Ti4Zn3 [P6/mmm, No. 191] / r2SCAN / spectral extent of optical hyperbolicity 0.00 eV / average interband contribution to Im(ε) in the 800–2500 nm range 34
Ca3AgGe3 [Cmcm, No. 63] / r2SCAN / spectral extent of optical hyperbolicity 0.28 eV / average interband contribution to Im(ε) in the 800–2500 nm range 15
Ni2IrZn3 [P-3m1, No. 164] / r2SCAN / spectral extent of optical hyperbolicity 0.00 eV / average interband contribution to Im(ε) in the 800–2500 nm range 36
Sc3Te2Se [C2/m, No. 12] / r2SCAN / spectral extent of optical hyperbolicity 0.00 eV / average interband contribution to Im(ε) in the 800–2500 nm range 27
La3YAl2 [Pmc21] / r2SCAN / spectral extent of optical hyperbolicity 0.00 eV / average interband contribution to Im(ε) in the 800–2500 nm range 41
EuCu2Ga3 [P6/mmm, No. 191] / r2SCAN / spectral extent of optical hyperbolicity 0.00 eV / average interband contribution to Im(ε) in the 800–2500 nm range 41
Ti3Nb3Si2 [R32] / r2SCAN / spectral extent of optical hyperbolicity 0.00 eV / average interband contribution to Im(ε) in the 800–2500 nm range 47
MgAg4In [C2/m, No. 12] / r2SCAN / spectral extent of optical hyperbolicity 0.00 eV / average interband contribution to Im(ε) in the 800–2500 nm range 25